DFT results

Pu<sub>2</sub>Pt<sub>2</sub>Pb in #127 by HSE06 → density of electronic states g(E) within roughly 0.2 eV on either side of the Fermi level 0.433 states/eV per atom, spin polarization near E<sub>F</sub> 18.99 %, highest spin moment of any atom 4.813 Bohr magnetons
Co<sub>3</sub>BSn in #221, under +2.25% shear between [001] and [110] by PBEsol → density of electronic states g(E) within roughly 0.2 eV on either side of the Fermi level 0.673 states/eV per atom, elastic strain energy 1.244 meV/atom, shear stress τ 1.589 GPa
Mo2TiSiC4 in P3m1 by PBEsol → density of electronic states g(E) within roughly 0.2 eV on either side of the Fermi level 0.514 states/eV per atom, Voigt–Reuss–Hill shear modulus 53.55 GPa, Young's modulus (Voigt–Reuss–Hill average) 148.2 GPa, elastic constant C<sub>11</sub> 297.4 GPa, elastic constant C<sub>12</sub> 156.4 GPa, elastic constant C<sub>13</sub> 166.7 GPa
Bi<sub>2</sub>VAlO<sub>6</sub> in #123 by PBEsol+SOC → density of electronic states g(E) within roughly 0.2 eV on either side of the Fermi level 0.385 states/eV per atom, highest spin moment of any atom 1.331 Bohr magnetons, maximum absolute site-resolved orbital moment m<sub>orb</sub> 0.032 Bohr magnetons
MgNiPI in #25 by LDA → density of electronic states g(E) within roughly 0.2 eV on either side of the Fermi level 0.773 states/eV per atom, average v<sub>F</sub> 3.367 10⁵ m/s
Mn<sub>5</sub>Fe in #38 by PBEsol (remark: doubtful: the average over energy may be far from the value at the Fermi level itself, and can even change the other way) → density of electronic states g(E) within roughly 0.2 eV on either side of the Fermi level 1.231 states/eV per atom
Cu3Sb in P63/mmc by optB88-vdW → density of electronic states g(E) within roughly 0.2 eV on either side of the Fermi level 0.248 states/eV per atom
GdPdSn in #189 by PBEsol+SOC → density of electronic states g(E) within roughly 0.2 eV on either side of the Fermi level 0.392 states/eV per atom, highest spin moment of any atom 6.762 Bohr magnetons, maximum absolute site-resolved orbital moment m<sub>orb</sub> 0.047 Bohr magnetons
CaPt3Si2 in P6/mmm, on the lattice of CaNi3Si2 by HSE06 → density of electronic states g(E) within roughly 0.2 eV on either side of the Fermi level 0.227 states/eV per atom
WAs in #109, lattice fixed to that of TaAs by WC → density of electronic states g(E) within roughly 0.2 eV on either side of the Fermi level 0.715 states/eV per atom, average v<sub>F</sub> 3.683 10⁵ m/s
Heusler Co2MnGa in Fm-3m by PBEsol → density of electronic states g(E) within roughly 0.2 eV on either side of the Fermi level 0.560 states/eV per atom, average v<sub>F</sub> 1.985 10⁵ m/s, spin polarization near E<sub>F</sub> 75.07 %, Voigt–Reuss–Hill shear modulus 96.04 GPa, Young's modulus (Voigt–Reuss–Hill average) 251.3 GPa, highest spin moment of any atom 2.658 Bohr magnetons [measured: ordered moment 3 μB (L21, for Mn)]
hexagonal Ni<sub>3</sub>Sn, P = 8 GPa by PBEsol → density of electronic states g(E) within roughly 0.2 eV on either side of the Fermi level 0.544 states/eV per atom
Ni<sub>2</sub>AuAgIn<sub>2</sub> in #38 by HSE06 → density of electronic states g(E) within roughly 0.2 eV on either side of the Fermi level 0.317 states/eV per atom
RaNi<sub>2</sub>Bi<sub>2</sub> in #139 by PBEsol → density of electronic states g(E) within roughly 0.2 eV on either side of the Fermi level 0.649 states/eV per atom
TiCoSn in #189 by r2SCAN → density of electronic states g(E) within roughly 0.2 eV on either side of the Fermi level 0.429 states/eV per atom, spin polarization near E<sub>F</sub> 65.90 %, highest spin moment of any atom 1.092 Bohr magnetons
Ir<sub>2</sub>NiCu<sub>2</sub>Al<sub>5</sub> in #8, lattice fixed to that of Co<sub>2</sub>NiCu<sub>2</sub>Al<sub>5</sub> by PBEsol → density of electronic states g(E) within roughly 0.2 eV on either side of the Fermi level 0.352 states/eV per atom
Hf<sub>4</sub>Fe<sub>3</sub>Zn in #123 by PBEsol (remark: doubtful) → density of electronic states g(E) within roughly 0.2 eV on either side of the Fermi level 0.566 states/eV per atom
PtMg<sub>7</sub> in #225 by optB88-vdW → density of electronic states g(E) within roughly 0.2 eV on either side of the Fermi level 0.369 states/eV per atom
MnBGe in #11, lattice fixed to that of MnBSi by r2SCAN+rVV10 → density of electronic states g(E) within roughly 0.2 eV on either side of the Fermi level 0.170 states/eV per atom
NiAs-type VS in P63/mmc by vdW-DF3-opt1 → density of electronic states g(E) within roughly 0.2 eV on either side of the Fermi level 0.755 states/eV per atom, average v<sub>F</sub> 3.605 10⁵ m/s
Mg<sub>2</sub>Ti<sub>4</sub>CN in #164, uniaxial [0001] strain of -3% by WC → density of electronic states g(E) within roughly 0.2 eV on either side of the Fermi level 0.697 states/eV per atom
Ti3Sn in Cmcm, -4.5% biaxial strain in the (001) plane by HSE06 → density of electronic states g(E) within roughly 0.2 eV on either side of the Fermi level 0.586 states/eV per atom, elastic strain energy 68.27 meV/atom, average in-plane stress (tensile positive) -15.11 GPa
PdNiAu<sub>6</sub> in #139, +1% biaxial strain parallel to (001) by LDA → density of electronic states g(E) within roughly 0.2 eV on either side of the Fermi level 0.474 states/eV per atom
RuCoPtAl in #216 by PBEsol → density of electronic states g(E) within roughly 0.2 eV on either side of the Fermi level 0.978 states/eV per atom, average v<sub>F</sub> 1.749 10⁵ m/s, spin polarization near E<sub>F</sub> 15.90 %, highest spin moment of any atom 1.180 Bohr magnetons
BaPt<sub>2</sub>P in #141, +4.5% biaxial strain parallel to (110) by r2SCAN+SOC → density of electronic states g(E) within roughly 0.2 eV on either side of the Fermi level 0.317 states/eV per atom
CrPt<sub>7</sub> in #139, uniaxial [001] strain of -1.5% by PBEsol → density of electronic states g(E) within roughly 0.2 eV on either side of the Fermi level 1.313 states/eV per atom, spin polarization near E<sub>F</sub> 36.65 %, highest spin moment of any atom 2.394 Bohr magnetons, σ<sub>uniaxial</sub> (tensile > 0) -3.262 GPa
Fe<sub>4</sub>CoSn<sub>2</sub> in #166, P = 12 GPa by SCAN+rVV10 → density of electronic states g(E) within roughly 0.2 eV on either side of the Fermi level 0.471 states/eV per atom, spin polarization near E<sub>F</sub> -27.83 %, highest spin moment of any atom 2.728 Bohr magnetons
RuCo<sub>2</sub>Ni in #8, P = 16 GPa by LDA → density of electronic states g(E) within roughly 0.2 eV on either side of the Fermi level 1.485 states/eV per atom, average v<sub>F</sub> 2.431 10⁵ m/s, spin polarization near E<sub>F</sub> -12.54 %, highest spin moment of any atom 0.657 Bohr magnetons
Ta<sub>3</sub>CdN in #63 by HSE06 → density of electronic states g(E) within roughly 0.2 eV on either side of the Fermi level 0.251 states/eV per atom
CoPtPd<sub>2</sub>Si<sub>5</sub> in #156, uniaxial [0001] strain of -3% by HSE06 → density of electronic states g(E) within roughly 0.2 eV on either side of the Fermi level 0.298 states/eV per atom, elastic strain energy 5.248 meV/atom, σ<sub>uniaxial</sub> (tensile > 0) -3.612 GPa
TiIrCo<sub>4</sub> in #216, uniaxial [001] strain of +2.4% by vdW-DF → density of electronic states g(E) within roughly 0.2 eV on either side of the Fermi level 1.241 states/eV per atom, spin polarization near E<sub>F</sub> -61.01 %, highest spin moment of any atom 1.427 Bohr magnetons
Ag9Cu in C2/m, at 16 GPa by r2SCAN → density of electronic states g(E) within roughly 0.2 eV on either side of the Fermi level 0.226 states/eV per atom